Simulation summary

According to DFT (r2SCAN), hexagonal Al₂SrC₂ in P6₃/mmc has a theoretical smallest direct gap of 1.71 eV. According to DFT (r2SCAN), cubic Co₅CuSe₈ in F4̄3m has a modulus of rigidity (G) of 43 GPa and an E of 113 GPa. At the PET-MAD, on structures that it relaxed and DFT didn't level, the (100) surface of TaVO5 in P4/n (remark: on (100), with the saddle 0.98 eV below the gas) shows a dissociative adsorption barrier of gas-phase H₂O (MLIP, on MLIP-relaxed structures) of 0.00 eV. At the DFT (r2SCAN) level, the (110) surface of Cu16InB15S32 in P-4 shows a surface energy per unit area of 0.3 J/m2.